SnCuTbS3 [P2_1/m, no. 11]
functional: r2SCAN shifted to the HSE06 gap
index of refraction along b at a wavelength of 589 nm: 3.08
principal refractive index at 589 nm (7° from a): 3.12
index of refraction at 589 nm almost perpendicular to the ab-plane: 3.15

WO2F2 [Pmc2_1, no. 26]
functional: hybrid DFT (HSE06)
calculated smallest direct gap: 4.80 eV
calculated SOC-corrected band gap: 3.76 eV
calculated Eg^dir (with SOC): 4.77 eV

InMn2TlBr8 [C2/m, no. 12]
functional: r2SCAN+U+rVV10
E_hull: 95 meV atom⁻¹
crystallographic density Dx: 4.66 g/cm³
E_form (SOC): -1.020 eV/atom

Cu2Au4AlSn [R-3m]
functional: DFT (r2SCAN)
reflectance (λ = 450 nm): 64 %
reflectance (λ = 550 nm): 66 %
reflectance (λ = 633 nm): 69 %
reflectance (λ = 650 nm): 70 %

Al7Au2Sr3 [R-3m, no. 166]
functional: DFT (r2SCAN)
reflectance (λ = 450 nm): 56 %
reflectance (λ = 550 nm): 59 %
reflectance (λ = 633 nm): 62 %
reflectance (λ = 650 nm): 63 %

SnLiRb2As2 [Ibam, no. 72]
functional: r2SCAN+rVV10
nearest-neighbour bond length d(Li–As): 2.79 Å
nearest-neighbour bond length d(Sn–As): 2.80 Å
nearest-neighbour bond length d(Rb–As): 3.47 Å

Heusler Ru2MnGa [Fm-3m]
functional: DFT (r2SCAN)
V/N: 13 Å³/atom

Mn2TeI8 [C2/m, no. 12]
functional: r2SCAN+U+rVV10
total magnetic moment per atom: 0.0 μB per atom

RuMg2Sc3 [P4/mmm, no. 123]
functional: DFT (r2SCAN)
shear elastic modulus: 39.9 GPa
modulus of elasticity in tension: 99.5 GPa
transverse contraction ratio: 0.25
crystallographic density Dx: 3.71 g/cm³
bulk modulus B: 61.7 GPa
universal anisotropy index A^U: 1.6

CaMnAl4SiO3(PO4)3(OH)5 [C2/m]
functional: hybrid DFT (HSE06)
calculated band gap: 6.2 eV

Sc5CoGa4 [P4/mmm]
functional: DFT (r2SCAN)
elastic stiffness C11: 125 GPa
elastic stiffness C12: 58.0 GPa
elastic stiffness C13: 82.7 GPa
elastic stiffness C33: 90.7 GPa
elastic stiffness C44: 74.8 GPa
elastic stiffness C66: 78.3 GPa

Ba3SiN3H [Cmce, no. 64]
functional: hybrid DFT (HSE06)
calculated band gap: 2.3 eV